First-principles data

Crystal, Space group, Method, Formation energy per atom [eV/atom], lab value
silver metavanadate, "Pmc21, orthorhombic", r²SCAN, -1.83, -
LiIO2F2, Pnna, r²SCAN, -1.51, -
BaCaPt intermetallic, "Pnma, orthorhombic", r²SCAN, -0.73, -
strontium zinc tungsten nitride (Sr2ZnWN4), "I-4, tetragonal", r²SCAN, -0.87, -
Li2P2S6, "C2/m, monoclinic", r2SCAN+D4, -0.68, -
Na2CO3, C2/m, HSE06+D3, -1.87, formation enthalpy = -1130 kJ/mol (298 K)
zinc platinum fluoride (ZnPtF6), "R-3, rhombohedral", r²SCAN, -1.96, -
rubidium indium bromide (RbIn4Br5), "P4/mmm, tetragonal", r2SCAN+rVV10, -0.95, -
hafnium titanium bromide (HfTiBr4), "Pmmn, orthorhombic", r2SCAN+D4, -1.31, -
KTlCl, Cmcm, r2SCAN+rVV10, -1.43, -
RbZn2AsTe, P3m1, HSE06, -0.62, -
SrSiN2, "Cmce, orthorhombic", r²SCAN, -1.39, -